{"compound": "KFeO(SeO3)", "space_group": "P1", "method": "PBE", "E_f [eV per atom]": -1.20}
{"compound": "Li4SnS4", "space_group": "I41", "method": "r2SCAN", "E_f [eV per atom]": -1.14}